Task: estimate the r2SCAN+rVV10 result for glassy 88ZrO2–12TiO2 (mol%) (remark: a learned potential made the glass).
Answer: dens. 5.298 g cm⁻³, Young's modulus (Y) 141 GPa, average cation coordination 6.43, mean bond distance 2.114 Å and per-atom formation energy -3.62 eV/atom

Q: What does r2SCAN+rVV10 give for amorphous Ge19Te54Se27 (remark: a learned potential made the glass)?
A: The dens. is 5.061 g cm⁻³, the Young's modulus (Y) is 18.3 GPa, the average number of nearest neighbors per atom is 2.43, the mean bond distance is 2.589 Å and the per-atom formation energy is -0.0139 eV/atom.

Task: estimate the r2SCAN+rVV10 result for glassy 40.6In2O3–27.5SnO2–27.5ZnO–4.3Ga2O3 (mol%) (remark: a learned potential made the glass).
Answer: dens. 6.570 g cm⁻³, Young's modulus (Y) 102 GPa, average cation coordination 5.39, mean bond distance 2.103 Å and per-atom formation energy -1.75 eV/atom

Task: estimate the r2SCAN+rVV10 result for glassy Ge44Sb19Se37 (remark: a learned potential made the glass).
Answer: dens. 5.189 g cm⁻³, Young's modulus (Y) 36.1 GPa, average number of nearest neighbors per atom 3.12, mean bond distance 2.556 Å and per-atom formation energy -0.0373 eV/atom

Q: What does r2SCAN+rVV10 give for glassy Ge5Te65S30 (remark: a learned potential made the glass)?
A: The dens. is 4.846 g cm⁻³, the Young's modulus (Y) is 17.6 GPa, the average number of nearest neighbors per atom is 2.26, the mean bond distance is 2.607 Å and the per-atom formation energy is 0.0723 eV/atom.

Task: estimate the r2SCAN+rVV10 result for glassy Si27Ge25Se30Te18 (remark: a learned potential made the glass).
Answer: dens. 4.204 g cm⁻³, Young's modulus (Y) 29.3 GPa, average number of nearest neighbors per atom 3.02, mean bond distance 2.456 Å and per-atom formation energy -0.0851 eV/atom

Q: What does r2SCAN+rVV10 give for glassy Al0.56Hf0.44O0.688N0.688 (remark: a learned potential made the glass)?
A: The dens. is 6.571 g cm⁻³, the Young's modulus (Y) is 164 GPa, the average cation coordination is 4.84, the mean bond distance is 1.989 Å and the per-atom formation energy is -2.42 eV/atom.

Task: estimate the r2SCAN+rVV10 result for glassy 80SnO2–10SiO2–10ZnO (mol%) (remark: a learned potential made the glass).
Answer: dens. 6.105 g cm⁻³, Young's modulus (Y) 119 GPa, average cation coordination 5.56, mean bond distance 2.033 Å and per-atom formation energy -1.84 eV/atom

Q: What does r2SCAN+rVV10 give for amorphous Hf50Ti50 oxide (remark: a learned potential made the glass)?
A: The dens. is 6.820 g cm⁻³, the Young's modulus (Y) is 127 GPa, the average cation coordination is 6.09, the mean bond distance is 2.031 Å and the per-atom formation energy is -3.51 eV/atom.

Q: What does r2SCAN+rVV10 give for glassy Ge35Sb26S39 (remark: a learned potential made the glass)?
A: The dens. is 4.356 g cm⁻³, the Young's modulus (Y) is 32.8 GPa, the average number of nearest neighbors per atom is 2.99, the mean bond distance is 2.484 Å and the per-atom formation energy is -0.0902 eV/atom.

Task: estimate the r2SCAN+rVV10 result for glassy 26.4In2O3–50SnO2–12.5Al2O3–11.1HfO2 (mol%) (remark: a learned potential made the glass).
Answer: dens. 6.610 g cm⁻³, Young's modulus (Y) 144 GPa, average cation coordination 5.72, mean bond distance 2.077 Å and per-atom formation energy -2.20 eV/atom

Q: What does r2SCAN+rVV10 give for amorphous Hf45Ti24Y23Al8 oxide (remark: a learned potential made the glass)?
A: The dens. is 6.802 g cm⁻³, the Young's modulus (Y) is 138 GPa, the average cation coordination is 6.07, the mean bond distance is 2.102 Å and the per-atom formation energy is -3.63 eV/atom.

Q: What does r2SCAN+rVV10 give for glassy 50.7ZnO–24.6In2O3–16.2Ga2O3–8.5ZrO2 (mol%) (remark: a learned potential made the glass)?
A: The dens. is 5.994 g cm⁻³, the Young's modulus (Y) is 103 GPa, the average cation coordination is 4.89, the mean bond distance is 2.045 Å and the per-atom formation energy is -1.89 eV/atom.

Task: estimate the r2SCAN+rVV10 result for glassy 57HfO2–35SiO2–8SrO (mol%) (remark: a learned potential made the glass).
Answer: dens. 6.463 g cm⁻³, Young's modulus (Y) 105 GPa, average cation coordination 5.57, mean bond distance 2.037 Å and per-atom formation energy -3.42 eV/atom

Task: estimate the r2SCAN+rVV10 result for glassy 63.9TiO2–31.4GeO2–4.7Ta2O5 (mol%) (remark: a learned potential made the glass).
Answer: dens. 4.357 g cm⁻³, Young's modulus (Y) 92.5 GPa, average cation coordination 5.08, mean bond distance 1.886 Å and per-atom formation energy -2.79 eV/atom

Task: estimate the r2SCAN+rVV10 result for glassy 74.3SnO2–15In2O3–4.8Ga2O3–6ZnO (mol%) (remark: a learned potential made the glass).
Answer: dens. 6.549 g cm⁻³, Young's modulus (Y) 116 GPa, average cation coordination 5.66, mean bond distance 2.074 Å and per-atom formation energy -1.77 eV/atom